First-principles data

Formula & Space group & Theory & Result \\
\hline
Ge₅Si₂Sn₇ & Cm & AM05 & density of states within about 0.4 eV of the Fermi energy 0.068 states/eV per atom \\
CaCoGa₂Mg & P4/mmm & PET-OMat-S (machine-learned potential) & lowest zone-center optical phonon frequency (negative if imaginary) 50.57 cm-1 \\